crystal	system	theory	remark	result
Co2 adsorbed on NH$_2$-terminated α-cristobalite SiO$_2$(101) with 4.9 groups per nm²	lowest-energy structure found, unreacted with the surface	r2SCAN+rVV10	this method missed its lab check; rests on an intact structure that is metastable against reacting with the surface; the surface is metastable, as it has a lower form; the reference is hcp Co, though this method puts fcc lower	energy per atom relative to the bulk metal 3.00 eV
a 3-atom Al cluster on β-Si3N4(10-10) with 4.5 NH2 and 4.5 NH per nm²	lowest form found, unreacted with the surface	DFT (PBEsol)	the same calculation in r2SCAN+rVV10 missed its lab check; the flat form isn't level	energy per atom relative to the bulk metal 1.55 eV; binding energy per atom against free atoms (positive if bound) 2.26 eV